Calculated properties

Within r²SCAN, AlNb3O6 (P-1) is found to have a cell volume per atom of 10.9 Å3/atom. Within r²SCAN+rVV10, ordered ReBr0.5Cl3.5 (P2/c) is found to have an energy relative to competing phases of 1 meV per atom. Within r²SCAN, LiB2CN (Pnma) is found to have an E_f of -0.38 eV per atom. MoMn3AlAs4 (Ama2) was studied in r²SCAN+rVV10, where its calculated band-gap energy equals 0.00 eV. Within r²SCAN, CsZr3F13 (P-3m1) is found to have a calculated smallest direct gap of 6.45 eV. Within r²SCAN+rVV10, Ga2SiTe5 (C2/m) is found to have a cell volume per atom of 32.5 Å3/atom. Within r²SCAN, ordered Ba0.4Ca0.6O (C2/m) is found to have a cell volume per atom of 16.6 Å3/atom. Li2BaCl4 (I422) was studied in r²SCAN0, where its magnetization M equals 0.00 Bohr magnetons per atom. Within r²SCAN+rVV10, SbS2 (C2/m) (without spin polarization) is found to have an E_f of -0.23 eV per atom. Within diffusion Monte Carlo on cohesion (with LDA's fixed nodes, against r²SCAN+rVV10), Al2CS (P-3m1) is found to have a ΔE_coh (DMC − DFT) of -0.13 eV per atom. Within r²SCAN+rVV10, CsRb3MgCr3Cl12 (R-3) is found to have a shear modulus μ of 21 GPa and a Young's modulus of 54 GPa. γ-MnSe was studied in r²SCAN, where its largest local moment equals 4.26 Bohr magnetons, its saturation magnetization equals 0.00 T and its E(lowest non-FM order) − E(FM) equals -123 meV per magnetic atom. Cs2Au2CdBi2 (C2/m) (start: HSE06) was studied in G0W0 from HSE06, where its smallest direct quasiparticle gap from G0W0 on top of HSE06 equals 2.46 eV and its excess of the smallest direct quasiparticle bandgap over the fundamental one in one-shot GW from HSE06 equals 0.28 eV. CaZrP2 (R-3m) was studied in r²SCAN, where its shear modulus μ equals 59 GPa and its Young's modulus equals 144 GPa. Within r²SCAN, K2Na3B3 (P4/mmm) (without spin polarization) is found to have a D_calc of 1.13 g/cm^3, a cohesive energy of the solid of 2.94 eV per atom and an electronic density of states at the Fermi level N(EF) of 0.349 per eV per atom. Within HSE06, Ca2SBr2 (R-3m) is found to have a calculated band-gap energy of 4.60 eV. Within r²SCAN+U, SrCr2ReO6 (R-3) is found to have a compression modulus of 106 GPa. AlHfBO5 (P21/c) was studied in r²SCAN, where its E_f equals -3.09 eV per atom. Within r²SCAN, HfCoNi4 (F-43m) is found to have a magnetization M of 0.43 Bohr magnetons per atom. Within HSE06, Ge2TcO6 (P21/c) is found to have a calculated band-gap energy of 2.92 eV. Ba2HfOS3 (P4/nmm) was studied in r²SCAN, where its magnetization M equals 0.00 Bohr magnetons per atom. Zn2NiPtS4 (P42nm) was studied in r²SCAN+rVV10, where its E_f equals -0.66 eV per atom. LiReO4 (F-43m) was studied in r²SCAN, where its D_calc equals 2.27 g/cm^3, its energy relative to competing phases equals 27 meV per atom and its cohesive energy of the solid equals 5.38 eV per atom. As measured, LiReO4 (phase not stated) has a density of 4.61 g/cm³. Ca2AlVO6 (I41/a) was studied in HSE06, where its calculated smallest direct gap equals 3.58 eV. La2NiSnS6 (P21/c) was studied in r²SCAN+rVV10, where its cell volume per atom equals 21.1 Å3/atom. FeSn4 (P4/mmm) was studied in PBEsol+DMFT at 600 K with a fixed double counting, where its magnetic-ion share of the DMFT DOS at the gap edge where that share is smaller (0 if gapless or if a wide band sets the gap) equals 0.00 % and its DMFT lasting moment m averaged over the Fe sites equals 1.28 Bohr magnetons. Within r²SCAN+rVV10, WFeBi2 (Cm) (remark: the magnetic order is undecided) is found to have a largest local moment of 3.13 Bohr magnetons, a saturation magnetization of 0.30 T, an unsigned degree of spin polarisation at EF of 13 % and an E(lowest non-FM order) − E(FM) of 1 meV per magnetic atom. Within r²SCAN, a (310) slab of CaCd4O5 (I4/m) is found to have a specific surface energy of 0.78 J/m². Within PBEsol, a (10-10) slab of Mn2AlC (P63/mmc) is found to have a specific surface energy of 1.97 J/m². Sr3Ge2O7 (I4/mmm) was studied in r²SCAN, where its cell volume per atom equals 12.1 Å3/atom. Within r²SCAN+rVV10, Cu2ZnAs2 (P3m1) is found to have a magnetization M of 0.00 Bohr magnetons per atom. Within r²SCAN, La2Rh3C2 (P1) is found to have an E_f of -0.52 eV per atom.